DFT results

MACE-MPA-0 (machine-learned potential) predicts that SrYCoO4 (space group Cmmm) (Amm2 order with 67% unlike pairs) has a Γ-point frequency of the computational cell's topmost phonon branch of 471.5 1/cm and a configurational energy (I4mm ordering taken as zero) of -10.76 meV atom⁻¹.